| formula | case | theory | result |
|---|---|---|---|
| clean germanium (111) surface with a 2×2 array of adatoms | neutral B atom on Ge's site, lateral cell area of 1.66 nm² | r²SCAN+rVV10 | mean length of the B atom's bonds to the host (in an adatom's place) 2.16 Å; mean length of the B atom's bonds to the host (in the top atomic layer (a site that bears an adatom)) 2.18 Å; mean length of the B atom's bonds to the host (in the top atomic layer (a threefold site)) 2.05 Å; bond length averaged over all bonds from a second-atomic-layer B atom to the host lattice 2.18 Å; avg. B-host bond length (B in atomic layer 3) 2.12 Å; average B–host bond length for B in the sixth atomic layer 2.13 Å |
| H-terminated 4H-SiC(11-20) | neutral B atom on Si's site, lateral cell area of 1.07 nm² | r²SCAN+rVV10 | average length of the bonds to the host lattice formed by boron in the topmost atomic plane 1.65 Å; avg. B-host bond length (B in atomic layer 3) 1.77 Å; mean length of the B atom's bonds to the host (in the fourth atomic layer) 1.76 Å; mean length of the B atom's bonds to the host (in the fifth atomic layer) 1.77 Å; mean length of the B atom's bonds to the host (in the top atomic layer, without that site's H) 1.60 Å |
| H-covered GaN(0001) | neutral B atom on Ga's site, H on three top atoms in four, 1.05 nm² cell | r²SCAN+rVV10 | mean length of the B atom's bonds to the host (in the top atomic layer (a covered site)) 1.66 Å; mean length of the B atom's bonds to the host (in the top atomic layer (a threefold site)) 1.53 Å; avg. B-host bond length (B in atomic layer 3) 1.65 Å; mean length of the B atom's bonds to the host (in the fifth atomic layer) 1.66 Å |